First-principles data

An O atom (neighbours Ga at 1.96 Å (which has 4 O), In at 2.12 Å (5 O), Zn at 2.16 Å (4 O), In at 2.23 Å (5 O); 2.07 Å from the defect) at an O vacancy holding one H (charge -1; as H on metal; the missing O was bonded to 1 In, 2 Ga and 1 Zn; nearest metals Ga at 1.8 Å, Ga at 2.1 Å, In at 2.3 Å, Zn at 2.4 Å and In at 3.7 Å) in amorphous InGaZnO4 was studied in LAK ΔSCF on r2SCAN geometries (remark: not checked against measurements; a learned potential made the glass; metals trap two of the electrons, and in HSE06 such forms are almost never as stable as charge +1; without the cell's charged background, about 0.2 eV higher per unit of positive charge), where its O 1s chemical shift in binding energy, referenced to the average of all O sites in the defect-free film equals 0.58 eV.

An O atom (bonded to C and Si, and to Si of the surface) of intact adsorbed SiMe3(OMe) on surface of dried amorphous SiO2, with exposed Si atoms under strain and 1.4 free OH per square nanometre (coverage 0.69 per nm²) was studied in PBEsol ΔSCF on r2SCAN+rVV10 geometries (remark: not checked against measurements; one small patch, and a learned potential made the glass; the surface is metastable, as it has a lower form), where its core-level O 1s binding-energy shift (relative to O bonded to C and Si in gaseous SiMe3(OMe)) equals 2.39 eV.

An O atom (in C5CrO5; bonded to Cr, and to 2 Al and Ni of the surface) of reacted Cr(CO)6 (split into C5CrO5 (on Al and Ni) and CO (on Ni)) on bare NiAl(110) (coverage 1.08 per nm²) was studied in PBEsol ΔSCF on r2SCAN+rVV10 geometries (remark: not checked against measurements; other products may be lower), where its chemical shift of the oxygen 1s binding energy relative to oxygen bonded to carbon in Cr(CO)6 vapour, corrected by adding the work function of the adsorbate-free surface equals -4.83 eV.

Within HSE06 ΔSCF, an O atom (bonded to 2 Si at 1.67 to 1.68 Å and 1 Na at 2.56 Å; bonded to the added Na; 4.1 Å into the amorphous SiO2 from the interface) at interstitial Na (charge +1; 2.9 Å into the amorphous SiO2 from the interface) in a stack of SiO2 over Si3N4 (remark: atoms' shifts narrowly missed their lab check; one small model of the interface) is found to have an O 1s BE shift (reference: mean peak position inside the amorphous SiO2, defect absent) of 1.10 eV.